First-principles data

DFT (PBEsol) predicts that interstitial sulfur (S_i) diffusion in cuprite (Cu2O) (path: the lowest for long-range travel, charge 0) (remark: a rival form or path lies close; the supercell may bias an open shell's anisotropy; an unconfirmed saddle; depends on the cell's size; not checked against measurements) has a lowest eigenvalue of the saddle-point elastic dipole tensor relative to the orientation-averaged ground state (positive for lattice expansion) of -11.5 eV, an intermediate principal value of the saddle-point elastic dipole tensor relative to the orientation-averaged ground state (positive = expansive) of -11.3 eV and a max. principal value of the migration dipole tensor, transition state minus orientational average of the ground state (> 0 for expansion) of -6.6 eV.